HfSeTe in P3m1, uniaxial strain ε = +3.6% along [11-20]
functional: r2SCAN+D3(BJ)
density of states within about 0.2 eV of the Fermi level: 0.157 states/eV per atom
energy relative to the unstrained cell: 9.829 meV/atom
uniaxial stress, positive in tension: 3.163 GPa

ordered Mn2Ga0.5Al0.5 in Cmmm, (001)-plane biaxial strain: -1.2%
functional: LDA
density of states within about 0.2 eV of the Fermi level: 1.002 states/eV per atom